Computed values

bare Ru(0001) surface, surface Ru atom (bonded to 9 Ru, and to 2 C and Pt of the adsorbate; 0.2 Å above the adsorbate-free surface's top heavy atom) beside intact adsorbed Pt(MeCp)Me3, coverage 0.99 per nm²; PBEsol ΔSCF on r2SCAN+rVV10 geometries (remark: its lab check passed, but had no case like this; partly dissociated, with a bond stretched by over 18%; at best metastable, as a reacted form is lower); Ru 3d5/2 XPS peak position on a Fermi-referenced binding-energy scale calibrated with one measured line: 279.80 eV; Ru 3d5/2 chemical shift referenced to the substrate's own Ru 3d5/2 line: -0.19 eV
clean RuAl(110), surface Ru atom (bonded to H, 6 Al and 4 Ru, and to 2 C of the adsorbate; 0.2 Å above the adsorbate-free surface's top heavy atom) beside reacted ZnEt2 (split into C2H5Zn (on Ru) and C2H5 (on Ru)), coverage 1.00 per nm²; RPBE ΔSCF on r2SCAN+rVV10 geometries (remark: its lab check passed, but had no case like this; its calibration, in a metal, may not carry over; other products may be lower); Ru 3d5/2 XPS peak position on a Fermi-referenced binding-energy scale calibrated with one measured line: 279.16 eV